Computed values

Within PBEsol+U, BaSrCrTaO6 (space group F-43m) (at 2 GPa) (remark: not the ground state) is found to have a net spin moment of 0.30 μB per atom.

tetragonal Al$_2$NiPtCo$_2$ (space group P4mm, tetragonal) was studied in LAK, where its net spin moment equals 0.44 μB per atom.

Within DFT (PBEsol), Co4Rh (space group I4/m) (-1% biaxial strain in the (001) plane) is found to have a net spin moment of 1.49 μB per atom.

In the lab, MnSe2 (P-3m1) shows a saturation moment per atom of 1.3 μB (monolayer, film, approximate, MBE-grown on GaSe-seeded GaAs). 1T-MnSe$_2$ (+1.5% biaxial strain in the (0001) plane) was studied in optB86b-vdW, where its net spin moment equals 0.94 μB per atom.